At the rVV10 level, a two-dimensional crystal of GaIn5S3Se3 [Cm] (2L) (remark: doubtful) shows a harmonic mean of the directional hole effective masses of 2.119 m_0.
According to DFT-r2SCAN, Si substituting for Sb (next to 3 Ga and 1 In) in indium gallium antimonide InGa5Sb6 [P2] (1 out of 12) has an a-axis length of 6.163 Å, a b of 6.134 Å, a unit-cell edge length c of 9.743 Å, a mean dopant–neighbour distance over the 4 closest atoms of 2.466 Å and a volumetric strain based on volume per atom of -2.424 %.
According to DFT-PBEsol, the barium silicide BaSi2 [Cmmm] has a density of electronic states g(E) within roughly 0.4 eV on either side of the Fermi level of 0.523 states/eV per atom.
At the r²SCAN+SOC level, neutral antisite N on the C sublattice in CNTa4 [C2/m] (36-atom supercell, referenced to the pure elements) (remark: doubtful: it includes the strain energy of another functional's geometry) shows an E_f of -0.41 eV.
At the DFT-PBEsol level, Se substituting for Sb (site 1 of 3) in In8P5Sb3 [P1] (1 in 6) (remark: doubtful: it relaxed to a cell whose proportions differ from the given one's by over 8%) shows a calculated ε(lowest unoccupied) − ε(highest occupied) of 0.000 eV.
According to DFT-PBEsol, Fe substituting for Ru in YbRu2Ge2 [I4/mmm] (1 in 10) has a spin polarization around the Fermi energy of -7.31 % and a maximum spin magnetic moment on a single atom of 1.684 μB.
According to r²SCAN+SOC, YZn2Al2 intermetallic [I4/mmm] has a heat of formation of -0.47 eV/atom.
According to DFT-PBEsol, VMo3 [Fm-3m] has a density of electronic states g(E) within roughly 0.2 eV on either side of the Fermi level of 0.527 states/eV per atom, an average vF of 6.333 10⁵ m/s, a polycrystalline shear modulus in the Voigt-Reuss-Hill approximation of 113.4 GPa, a Hill Young's modulus EH of 297.5 GPa, an elastic constant C11 of 471.2 GPa and an elastic constant C12 of 159.2 GPa.